Simulation summary

| Crystal | Symmetry | Theory | Result |
|---|---|---|---|
| Cr1 Fe4 Pt1 | F-43m, #216 | r2SCAN meta-GGA | unscreened Drude plasma energy 3.96 eV; −Re(ε)/Im(ε) at a wavelength of 633 nm 0.09; solar absorptance of an opaque sample 39 %; daylight transmittance of a 10 nm film 20 %; ⟨ε2^inter⟩ (800–2500 nm) 47 |
| Hf3TiN4 | R-3m | HSE06 hybrid DFT | calculated Eg 0.00 eV |
| F9 K3 Na2 Tl1 | P-3m1, #164 | r2SCAN meta-GGA | orbital-resolved DOS at EF for Tl 6s (eV⁻¹ per Tl atom) 0.00; orbital-resolved DOS at EF for Tl 6p (eV⁻¹ per Tl atom) 0.001; orbital-resolved DOS at EF for F 2p (eV⁻¹ per F atom) 1.07 |
| Sc2Ni4Al3 | Cmce | r2SCAN meta-GGA | mean Bader basin volume V_Bader of Sc 11.1 Å³; mean Bader basin volume V_Bader of Ni 20.5 Å³; mean Bader basin volume V_Bader of Al 8.3 Å³ |
| Nb2GaAl | P21/m | r2SCAN meta-GGA | colour parameter L* 76; CIE a* 1; b* 3; chroma C* 3 |
| B2 Fe5 Nb2 W1 | P4/mbm, #127 | r2SCAN meta-GGA | Fermi-level DOS including spin-orbit effects 0.50 per eV per atom; atomisation energy per atom including spin-orbit effects 5.73 eV atom⁻¹ |
| Mo1 O6 Sc1 Zr1 | P42nm, #102 | r2SCAN+U | net magnetic moment μ 0.00 Bohr magnetons per atom |
| Ba1 S3 Ti1 | Cmc21, #36 | r2SCAN meta-GGA | b-axis hole effective mass 0.63 m_e; mh* (∥ a) 0.64 m_e; mh* along c 1.1 m_e |